Simulation summary

Q: What does BEEF-vdW give for the (100) surface of CdVO3 in Pnma (14.3 Å film) (remark: doubtful: it includes the strain energy of another functional's geometry)?
A: The surface energy σ is 0.7 J m⁻².

Q: What does rev-vdW-DF2 give for the (10-11) face of rhombohedral strontium sulfide (Sr4S3) in R-3m (slab thickness = 7.3 Å) (remark: doubtful: it includes the strain energy of another functional's geometry)?
A: The surface energy σ is 0.9 J m⁻².

Task: estimate the HSE06 result for a trigonal Mg-La-Ni-Ga compound MgLaNi2Ga2(11-20) slab in P-3m1 (slab thickness = 6.3 Å) (remark: doubtful: it includes the strain energy of another functional's geometry).
Answer: surface energy σ 1.3 J m⁻²

Task: estimate the PBEsol result for a tetragonal Ca-Ag-Zn compound Ca5Ag4Zn(101) slab in P4/mmm (slab thickness = 14.3 Å).
Answer: surface energy σ 0.9 J m⁻²